First-principles data

* WPt (space group P4/mmm), (101) surface, 11.4 Å film: EAM (force field) surface energy 2.04 J/m2
* L10 AuCu(110) slab, film thickness 6.2 Å: r²SCAN (remark: doubtful: it includes the strain energy of another functional's geometry) surface energy 1.32 J/m2